| crystal | space group | case | method | result |
|---|---|---|---|---|
| Pt2 S10 Sn3 | C2/m, monoclinic | free-standing 2D crystal, thickness of 2 layers | r2SCAN+D3(BJ) | ⟨d$_{NN}$⟩ 2.466 Å; geometric thickness (center to center of the outermost atoms) 8.876 Å; mean interlayer d-spacing 5.799 Å |
| cubic Mg$_{2}$Si(311) surface | - | 17.2 Å thick film | DFT-PBEsol | γ$_{surf}$ 1.26 J/m^2 |
| Mg2 Sr3 | P4/mmm, tetragonal | - | r2SCAN+SOC | E$_{form}$ -0.04 eV atom⁻¹ |
| Ba4 F10 Sn1(101) surface | I4/m, tetragonal | 10.3 Å thick film | DFT (r2SCAN) | ⟨d$_{NN}$⟩ 2.413 Å; height difference between the highest and lowest nuclei in the film 10.21 Å; smallest interatomic separation 2.107 Å |
| Ag1 Mn1 S4 Zn2 | I$\bar{4}$2m, tetragonal | Ga-on-Zn substitution, 1/8 substitution | DFT (r2SCAN) | mean density of states in a window of roughly ±0.4 eV centred on E$_{F}$ 0.270 states/eV per atom; near-E$_{F}$ spin polarization 94.98 %; net spin magnetization integrated over the cell 17 μB; maximum local spin moment 4.064 μB |
| Sc2Zr3TiNb2C8 | C2/m | - | r2SCAN+rVV10 | E$_{form}$ -0.89 eV atom⁻¹ |
| BaSrPt8B2 | P6/mmm | Ga substituting for B, 1 in 6 | DFT (r2SCAN) | mean density of states in a window of roughly ±0.4 eV centred on E$_{F}$ 0.477 states/eV per atom |
| As1 Rh2 Si1 Sr1 | I4mm, tetragonal | - | r2SCAN+D3(BJ) | V/N 18.0 A^3/atom |